First-principles data

Task: estimate the DFT-r2SCAN result for ordered CdS$_{0.6}$Te$_{0.4}$ (space group R3m).
Answer: lowest ω$_{opt}$(Γ) (< 0 if imaginary) 21.61 cm-1, mean κ$_{lat}$ (T = 300 K) 3.454 W/m·K, κ$_L$ perpendicular to c at 300 K 3.892 W/m·K and average lattice thermal conductivity of the isotopically pure crystal at 300 K 3.509 W/m·K

Q: What does DFT-r2SCAN give for Ti$_3$TaIn$_2$ (space group P4/mmm) (at a pressure of 10 GPa)?
A: The lowest ω$_{opt}$(Γ) (< 0 if imaginary) is 107.3 cm-1.

Q: What does PBEsol+D3(BJ) give for ordered InP$_{0.75}$As$_{0.25}$ (space group P3m1)?
A: The lowest ω$_{opt}$(Γ) (< 0 if imaginary) is 36.05 cm-1.

Task: estimate the rVV10 result for HgPtCl$_6$ (space group C2/m) (+3% uniaxial deformation along [001], cell otherwise fixed).
Answer: lowest ω$_{opt}$(Γ) (< 0 if imaginary) 43.14 cm-1